First-principles data

CoGa2O4 [Fd-3m], gap: HSE06, wavelength: 589, thickness: 500 / r²SCAN with independent particles and HSE06's gap / absorption coefficient at 589 nm 0.00 per μm / limiting solar efficiency of a film 500 nm thick 0.0 % / electronic permittivity by independent particles 3.59 / Abbe number 41.0